Calculated properties

At the rev-vdW-DF2 on r2SCAN+rVV10 geometries level, one N2 molecule on free-standing graphene with a divacancy (remark: r2SCAN+rVV10 missed its lab check on the few such cases measured; bonds of the sheet break open; one such state, which may not be the lowest) shows an energy relative to the free gas when chemisorbed of -4.75 eV.